Computed values

| compound | symmetry | case | theory | remark | result |
|---|---|---|---|---|---|
| CoCuP2Sr2 | P-6m2 | - | PBEsol+DMFT | - | largest lasting moment of a d shell in the paramagnet 0.980 μB; largest instantaneous moment of a d shell 1.615 μB; mass enhancement of the quasiparticles 2.281 |
| O6RuScSr2 | C2/m | neutral vacancy on the strontium sublattice, 30 atoms per supercell, pure elements as reference | r2SCAN+D3(BJ) | not the ground state; doubtful: it includes the strain energy of another functional's geometry | defect formation energy 8.74 eV |
| Al2C2Nb3W | P3m1 | neutral tungsten self-interstitial, periodic cell with 32 atoms | r²SCAN | - | density of states within about 0.4 eV of the Fermi level 0.397 states/eV per atom |
| AuSe3ThTl | Cmcm | - | PBEsol | - | energy of formation -0.99 eV/atom |
| Ge2LaPd | Cmcm | - | r²SCAN | - | volume 21.2 Å³/atom |
| Al3CuHf3Ir2 | P-62m | - | HSE06 | - | calculated band gap 0.00 eV |
| GeLaO5Sc | C2/c | - | PBEsol | - | energy of formation -2.94 eV/atom |
| AgGa2LiSe4 | I-4 | neutral selenium-on-silver antisite, 32 atoms per supercell, pure elements as reference | r²SCAN | - | defect formation energy 2.04 eV |
| Mg2Ni3Sc3 | P6_3/mcm | substitutional manganese on the nickel site, 1/12 substitution | r²SCAN | - | density of states within about 0.4 eV of the Fermi level 0.778 states/eV per atom; spin polarisation near the Fermi level -3.58 %; net spin moment of the cell 3.01 μB; largest spin moment on one atom 3.851 μB |
| GeLa4Sb | - | slab cut parallel to the (001) plane, film thickness ~9 Å, plane indexed on the ordered lattice | HSE06 | - | calculated band gap 0.00 eV |
| CNbSnTi | P-3m1 | neutral vacancy on the niobium sublattice, periodic cell with 32 atoms | r²SCAN | - | mean outward shift of the defect site's first shell of neighbours -0.020 Å; largest shift of a host atom 0.139 Å |
| AlTi4 | C2/c | - | HSE06 | doubtful: the average over energy may be far from the value at the Fermi level itself, and can even change the other way | density of states within about 0.4 eV of the Fermi level 0.781 states/eV per atom |
| NiPd2Zn | P4/mmm | substitutional aluminum on the zinc site, 1/8 substitution | MACE-MPA-0 (machine-learned potential) | - | substitution energy -1.17 eV |
| AlGaS2Se (010) surface | Cm | film thickness 9.3 Å | HSE06 | doubtful: the cells may differ in a second way, such as a distortion that only some of them made, so their differences needn't come from the stated change | calculated smallest direct gap 3.328 eV |
| Cs3GaO6Tl2 | C2/m | - | r²SCAN | - | elastic Debye temperature 250.4 K |
| rock-salt CeSb (110) surface | - | film thickness 13.3 Å | PBEsol+SOC | - | density of states within about 0.2 eV of the Fermi level 4.528 states/eV per atom; largest spin moment on one atom 0.851 μB; largest orbital moment on one atom, in size 0.886 μB |
| AgAsO3 (110) surface | C2/m | film thickness 4.1 Å | HSE06 | - | ionization energy 7.20 eV |
| Cu4NbPd | F-43m | neutral copper-on-palladium antisite, periodic cell with 24 atoms | PBEsol | - | density of states within about 0.4 eV of the Fermi level 0.538 states/eV per atom |
| Al2ClITe2 | Cm | substitutional silicon on the aluminum site (next to 1 Cl), 1/12 substitution | LDA | - | calculated widest gap near the Fermi level 1.113 eV; calculated gap between filled and empty levels 0.000 eV |
| In5S7 | C2/m | substitutional tellurium on the sulfur site (site 3 of 4), 1/21 substitution | MS1 | doubtful: it includes the strain energy of another functional's geometry | substitution energy 0.77 eV |
| Au3Cu | Pm-3m | Pb substituting for Au, 1 in 24 | r²SCAN | - | density of states within about 0.4 eV of the Fermi level 0.298 states/eV per atom |
| MoSe3TeV | P3m1 | substitutional antimony on the vanadium site, 1/4 substitution | rMS-RPBEl | - | density of states within about 0.4 eV of the Fermi level 0.307 states/eV per atom; spin polarisation near the Fermi level 7.34 %; net spin moment of the cell 3.628 μB; largest spin moment on one atom 1.330 μB |
| Li2HOCl | P4mm | neutral H vacancy, 40-atom cell, from the pure elements | LDA | doubtful: it includes the strain energy of another functional's geometry | defect formation energy 3.40 eV |
| CrHO2 | Cc | neutral oxygen self-interstitial, periodic cell with 32 atoms | r²SCAN | - | largest shift of a host atom 0.747 Å |